DFT results

compound & symmetry & case & functional & remark & result & experimental value \\
\hline
ScIn2GaO6 & R3 & - & GW (G0W0@PBE) & - & calculated Eg 4.05 eV & - \\
InAu7O4 & C2/m & - & MACE-MPA-0 (machine-learned potential) & without LO-TO splitting & highest optical phonon frequency at Γ 499 cm-1 & - \\
TaW & P2/m & ε_[100] = -0.5%, uniaxial & PBEsol & - & cell volume per atom 16.5 Å3/atom & - \\
8H-SiC & - & ε_[11-20] = +0.75%, uniaxial & PBE & - & effective mass of electrons 0.39 m₀ & unstrained SiC (alpha, wurtzite, P63mc): electron mass = 0.6 m_e (300 K) \\
high quartz (SiO2) & - & -1% (0001) biaxial strain & PBE+D3(BJ) & - & strain energy 1.030 meV/atom; mean in-plane stress σ∥ (positive = tensile) -1.207 GPa & - \\
ordered Cd0.5Zn0.5WO4 & P2 & - & PBEsol & - & calculated minimum direct energy gap 2.935 eV & - \\
RuGa3 & P42/mnm & - & PBEsol & - & reciprocal of the direction-averaged inverse hole effective mass 0.265 m₀ & - \\
rutile SnO2 & - & -2.4% (110) biaxial strain & PBE & - & lattice parameter a 4.796 Å; unit cell dimension c 3.165 Å; ρ_calc 6.880 g cm⁻³; mean nearest-neighbor separation 2.053 Å; minimum first-shell distance around O 2.039 Å; longest O bond length in the first coordination shell 2.102 Å & unstrained SnO2 (P42/mnm): density = 7 g/cm³ (288 to 298 K); unstrained SnO2 (rutile, P42/mnm): a = 4.737, c = 3.186 Å (298 K) \\
ordered Ge0.75Si0.25O2 & C2/m & - & PBE & - & effective mass of electrons 0.28 m₀ & - \\
YCo3B4O12 & R32 & - & PBE+U & - & cell volume per atom 9.2 Å3/atom & - \\
La2ScTiO6 & P4/mmm & - & PBE & - & cell volume per atom 13.0 Å3/atom & - \\
WTe2 & - & nanosheet & PBEsol & - & E_vac − E_CBM 3.55 eV & - \\
Ta2S5 & Pbam & - & PBEsol & - & heat of formation -0.65 eV/atom & - \\
LiScCu2O4 & P4/mmm & - & PBE & - & cell volume per atom 10.5 Å3/atom & - \\
PbTiO3 & Pm-3m & using the PbZrO3 cell parameters & GW (G0W0@PBE) & - & calculated minimum direct energy gap 2.709 eV & - \\
WMoS3O & Imma & - & r2SCAN & - & ρ_calc 6.582 g cm⁻³; mean nearest-neighbor separation 2.200 Å; lattice parameter a 6.256 Å; lattice parameter b 8.322 Å; unit cell dimension c 7.599 Å & - \\
LuTaO4 & P-4m2 & - & MACE-MPA-0 (machine-learned potential) & - & lowest zone-center optical phonon frequency (negative if imaginary) -123.4 cm-1 & - \\
K2MoCl3Br3 & R3m & - & PBE & - & cell volume per atom 30.6 Å3/atom & - \\
CsLiClBr & R3m & at 0.5 GPa & WC & - & effective mass of electrons 0.40 m₀ & - \\
CoAl3 & Pm-3m & - & EAM (force field) & without LO-TO splitting & highest optical phonon frequency at Γ 372 cm-1 & - \\
BaPbHf2O6 & P4/mmm & - & r2SCAN & - & effective mass of electrons 0.68 m₀ & - \\
Hf2Zr2C3N & R-3m & +2.4% (0001) biaxial strain & PET-OMat-S (machine-learned potential) & - & strain energy 21.07 meV/atom; mean in-plane stress σ∥ (positive = tensile) 10.92 GPa & - \\
Al2NP & R3m & - & PBE & - & ρ_calc 2.688 g cm⁻³; mean nearest-neighbor separation 2.040 Å; lattice parameter a 3.480 Å; unit cell dimension c 17.49 Å; mean first-shell distance at the Al site 2.099 Å & - \\
ScFe2P2 & P4/nmm & - & PBE & - & magnetization M 0.00 μB/atom & - \\